First-principles data

| crystal | symmetry | case | method | remark | segregation energy at the site closest to the fault plane (negative = bound) [eV] | E_seg at the most stable site near the fault, negative for binding [eV] |
|---|---|---|---|---|---|---|
| GaN | P6_3mc, hexagonal | boron on a gallium site at an I2-type (0001) stacking fault, q = 0 | HSE06 on r2SCAN geometries | not checked against measurements | 0.004 | -0.010 |